Computed values

Calculations on a substitutional Pb impurity at the Cu site in AlCdCuTe3 in Cm (1 in every 6 substituted) with LDA (remark: doubtful: it includes the strain energy of another functional's geometry) yield an energy of substitution of 1.45 eV.

With r2SCAN+rVV10, we obtain for a substitutional As impurity at the Te site in PdLi2TeO6 in R3 (1 in every 4 substituted) an energy of substitution of 0.71 eV.

Calculations on Ag substituting for Ge in GeSb4S7 in P-3m1 (1 in 4) with PET-OMAD-S (machine-learned potential) (remark: doubtful: it includes the strain energy of another functional's geometry) yield an energy of substitution of 0.17 eV.

Calculations on a substitutional In impurity at the Nb site in C15 Cr2Nb in Fd-3m (1 in every 8 substituted) with LAK (remark: doubtful: it includes the strain energy of another functional's geometry) yield an energy of substitution of 0.56 eV.

With PBEsol, we obtain for a substitutional Zr impurity at the Ti site in TiSrBaSe4 in P21/m (1 in every 4 substituted) an energy of substitution of -0.09 eV.

With r2SCAN, we obtain for Ra substituting for Rb in RbHS in R3m (1 in 12) (remark: doubtful) an energy of substitution of 0.54 eV.

With mBEEF, we obtain for a substitutional Au impurity at the Mg site in Zn3MgSSe3 in Cm (1 in every 4 substituted) (remark: doubtful: it includes the strain energy of another functional's geometry) an energy of substitution of 4.03 eV.

Calculations on a substitutional As impurity at the Sb site (next to 2 Mo, 3 Sb and 1 V) in MoVSb4 in Cm (1 in every 24 substituted) with LDA (remark: doubtful: it includes the strain energy of another functional's geometry) yield an energy of substitution of -0.44 eV.

With r2SCAN, we obtain for As substituting for S (5-fold site) in LaAuS2 in Pbcm (1 in 16) an energy of substitution of 2.58 eV.

Calculations on a substitutional S impurity at the O site in cubic perovskite strontium metasilicate (1 in every 24 substituted) with PBEsol yield an energy of substitution of 5.65 eV.

Calculations on C substituting for S in Sc4NS in C2/m (1 in 6) with r2SCAN+SOC (remark: doubtful: it includes the strain energy of another functional's geometry) yield an energy of substitution of 2.20 eV.

With r2SCAN, we obtain for Zn substituting for In in HfPdAgIn in F-43m (1 in 8) (remark: doubtful) an energy of substitution of 0.34 eV.

Calculations on Sn substituting for In in LaPd6In in P4/mmm (1 in 4) with HSE06 (remark: doubtful: it includes the strain energy of another functional's geometry) yield an energy of substitution of -0.32 eV.

With r2SCAN, we obtain for a substitutional Hf impurity at the Sb site in In3SbS6 in P21/m (1 in every 4 substituted) an energy of substitution of -3.19 eV.

Calculations on a substitutional Cd impurity at the Ag site in silver nitrate in P21212 (1 in every 8 substituted) with AM05 (remark: doubtful: it includes the strain energy of another functional's geometry) yield an energy of substitution of -0.29 eV.

With MACE-MPA-0 (machine-learned potential), we obtain for a substitutional In impurity at the Ge site in AgMgBaGe2 in I-4m2 (1 in every 18 substituted) an energy of substitution of 0.44 eV.